Computed values

## BiFeI (Pmn21), uniaxial [001] strain of -1.5%
GGA-PBEsol results
cell parameter a: 3.754 Å
b-axis length: 5.856 Å
lattice parameter c: 6.421 Å
ρ_calc: 9.216 g/cc
average nearest-neighbour interatomic distance: 2.597 Å
smallest first-neighbour distance of bismuth: 2.599 Å

## rorisite (CaFCl) (P4/nmm), at 5 GPa
GGA-PBEsol results
cell parameter a: 3.774 Å
lattice parameter c: 6.560 Å
ρ_calc: 3.361 g/cc
average nearest-neighbour interatomic distance: 2.489 Å
smallest first-neighbour distance of calcium: 2.301 Å
largest Ca–ligand distance in the first coordination shell: 2.301 Å
lab value: CaFCl (PbFCl type, P4/nmm) at ambient pressure: a = 3.9 Å

## CdSiZn (P-6m2)
GGA-PBE results
cell parameter a: 4.205 Å
ρ_calc: 5.864 g/cc
average nearest-neighbour interatomic distance: 2.621 Å
smallest first-neighbour distance of silicon: 2.428 Å
largest Si–ligand distance in the first coordination shell: 2.483 Å

## N8Nb4Ta3V (Cm), biaxial ε_∥ = -2.4%, (001) plane
r²SCAN results
cell parameter a: 15.84 Å
b-axis length: 2.858 Å
lattice parameter c: 7.682 Å
ρ_calc: 10.98 g/cc
average nearest-neighbour interatomic distance: 2.150 Å
smallest first-neighbour distance of tantalum: 2.143 Å

## niobium(V) oxide (I4/mmm), P = 2 GPa
r²SCAN results
cell parameter a: 5.228 Å
ρ_calc: 3.396 g/cc
average nearest-neighbour interatomic distance: 1.899 Å
average of the 5 shortest interatomic distances from the Nb site: 1.907 Å
lab value: Nb2O5 (phase not stated) at ambient pressure: density 4.47 g/cm³ (given as specific gravity)

## rhombohedral molybdenum disulphide, uniaxial [11-20] strain of +0.8%
PBE+D3(BJ) results
cell parameter a: 3.154 Å
lattice parameter c: 17.92 Å
ρ_calc: 5.141 g/cc
average nearest-neighbour interatomic distance: 2.397 Å
smallest first-neighbour distance of sulfur: 2.397 Å
largest S–ligand distance in the first coordination shell: 2.404 Å
lab value: unstrained MoS2 (3R, R3m): density 5.0098 g/cm³ (single crystal); unstrained MoS2 (molybdenite-3R, R3m): a = 3.16, c = 18.45 Å

## AgIO4 (I-42m)
PBE+D3(BJ) results
cell parameter a: 5.211 Å
ρ_calc: 5.138 g/cc
lab value: AgIO4 (I41/a): density 5.57 g/cm³

## FeNi (C2/m), uniaxial [010] strain of -1.5%
GGA-PBE results
cell parameter a: 9.383 Å
b-axis length: 2.471 Å
lattice parameter c: 4.406 Å
ρ_calc: 8.431 g/cc
average nearest-neighbour interatomic distance: 2.471 Å
smallest first-neighbour distance of iron: 2.471 Å
lab value: unstrained FeNi (tetrataenite, P4/mmm): density 8.275 g/cm³ (calculated from cell)